Crystal, Space group, Case, Method, Remark, Result
LiSi2Sb3, Imm2, -, r2SCAN-L, -, "near-Fermi-level density of states (DOS, window half-width ≈ 0.2 eV) 0.106 states/eV per atom"
D022 TaPd3, I4/mmm, "+3% biaxial strain in the (001) plane, other dimensions held", TM, -, "near-Fermi-level density of states (DOS, window half-width ≈ 0.2 eV) 0.391 states/eV per atom; mean magnitude of the group velocity on the Fermi surface 4.983 10⁵ m/s; strain energy 40.65 meV per atom; avg. in-plane stress (+ = tension) 13.45 GPa"
Sr2CaInO, P4/mmm, -, WC, doubtful, "near-Fermi-level density of states (DOS, window half-width ≈ 0.2 eV) 0.501 states/eV per atom"
MgLa2Al, P4/mmm, -, r²SCAN, -, "near-Fermi-level density of states (DOS, window half-width ≈ 0.2 eV) 0.824 states/eV per atom; mean magnitude of the group velocity on the Fermi surface 2.602 10⁵ m/s; Drude plasma energy ħω_p averaged over directions 2.756 eV; basal-plane Drude plasma energy ħω_p 2.456 eV; c-axis Drude plasma frequency 3.274 eV; direction-averaged ρλ 22.32 10⁻¹⁶ Ω m²"
V2TiMoSi4, Pmm2, -, AM05, -, "near-Fermi-level density of states (DOS, window half-width ≈ 0.2 eV) 0.649 states/eV per atom"
In3AlSbN3, Pmm2, -, HSE06, doubtful, "near-Fermi-level density of states (DOS, window half-width ≈ 0.2 eV) 0.097 states/eV per atom"
NaIr2, Fd-3m, -, r²SCAN, -, "near-Fermi-level density of states (DOS, window half-width ≈ 0.2 eV) 1.493 states/eV per atom; Drude plasma energy ħω_p averaged over directions 3.991 eV; direction-averaged ρλ 11.88 10⁻¹⁶ Ω m²"
L1₂-ordered Pt3Ag, -, "+1.6% uniaxial deformation along [001], cell otherwise fixed", LDA, doubtful, "near-Fermi-level density of states (DOS, window half-width ≈ 0.2 eV) 0.905 states/eV per atom"
Fe2CoGa, F-43m, -, PBEsol+SOC, -, "near-Fermi-level density of states (DOS, window half-width ≈ 0.2 eV) 0.873 states/eV per atom; largest local magnetic moment (spin contribution) 2.547 Bohr magnetons; highest atom-resolved orbital moment mL in absolute value 0.050 Bohr magnetons"
Ti4AgC2Sb, P-6m2, -, LAK, -, "near-Fermi-level density of states (DOS, window half-width ≈ 0.2 eV) 0.518 states/eV per atom"
Pd2AuAl, P4/mmm, -, PBEsol, -, "near-Fermi-level density of states (DOS, window half-width ≈ 0.2 eV) 0.301 states/eV per atom; mean magnitude of the group velocity on the Fermi surface 8.021 10⁵ m/s; Hill-averaged shear modulus GH 52.39 GPa; Hill Young's modulus EH 143.2 GPa; elastic stiffness coefficient c11 231.8 GPa; elastic stiffness coefficient c12 139.2 GPa"
La2Sc3P4As, Imm2, "+2.4% biaxial strain in the (010) plane, other dimensions held", LDA, -, "near-Fermi-level density of states (DOS, window half-width ≈ 0.2 eV) 0.128 states/eV per atom"